[r2SCAN meta-GGA] trigonal TiNbAlC (P-3m1), ordered P-3m1 structure with 17% unlike-atom pairs: formation energy from the elements = -0.74 eV atom⁻¹
[GLLB-SC] alpha-sodium metaaluminate, (0001) in-plane biaxial strain of -1.2% (remark: doubtful): orientationally averaged effective hole mass (harmonic average) = 1.411 mₑ
[rigid-ion Morse (force field)] orthorhombic ordered Sn0.5Si0.5O2 (Pmn21), (001) in-plane biaxial strain of +0.5%: atomic volume = 10.2 Å³ per atom
[MACE-MPA-0 (machine-learned potential)] KSrNbSbO6 (F-43m): Voigt–Reuss–Hill shear modulus = 61.99 GPa, Hill-averaged Young's modulus = 153.7 GPa, elastic stiffness constant C11 = 225.5 GPa, elastic stiffness constant C12 = 34.60 GPa, elastic stiffness constant C44 = 46.11 GPa, Poisson's ratio νH in the Hill approximation = 0.239
[HSE06@PBE] WMoSe3Te, sheet (remark: doubtful): ionization potential (IP) = 5.41 eV
[PET-OMAD-S (machine-learned potential)] monoclinic ordered Al0.625Ga0.375 (C2/m) (remark: doubtful): formation energy from the elements = 0.02 eV atom⁻¹
[HSEsol] TiSiC2 (R3m): calculated Eg (direct) = 2.183 eV
[SCAN] monoclinic AuCu3Sn4 (P2/m): average DOS within approximately ±0.2 eV of the Fermi level = 0.324 states/eV per atom
[WC] MoSSe (P3m1) (remark: doubtful: it includes the strain energy of another functional's geometry): configurational energy relative to the ordered P-6m2 structure containing 35% unlike pairs = -2.317 meV/atom
[SevenNet-0 (machine-learned potential)] Pb2ZnF6 (I4/mmm): formation energy from the elements = -2.29 eV atom⁻¹
[HSE06 hybrid DFT] tetragonal ordered Hf0.5Zr0.5GeO4 (I-4m2): calculated energy gap = 6.23 eV
[GGA-PBE] rhombohedral ScTe2Sb3Se (R3m), (10-10) in-plane biaxial strain of -2%: total energy per atom referenced to zero strain = 4.794 meV/atom, average in-plane normal stress (+ tensile, − compressive) = -1.303 GPa
[MACE-MPA-0 (machine-learned potential)] orthorhombic MgCuO2 (Ama2) (remark: without LO-TO splitting): highest phonon wavenumber at q = 0 (without LO–TO splitting) = 559 cm^-1
[GGA-PBE] hexagonal cesium iodide (P63/mmc), at a pressure of 1 GPa: lattice parameter along the a axis = 5.216 Å, lattice parameter c = 9.351 Å, density = 3.916 g/cm3, mean distance to the closest neighbouring atom = 3.812 Å, ⟨dNN⟩ (Cs site, 6-fold coordination) = 3.812 Å [expt.: CsI (CsCl type, Pm-3m) at ambient pressure: density = 4.51 g/cm³]
[PW91] cubic Sr2ZrSnO6 (Fm-3m): calculated Eg (direct) = 4.296 eV
[DFT-LDA] SnAl2HfO6 (P4/mmm), at 2 GPa: calculated energy gap = 1.64 eV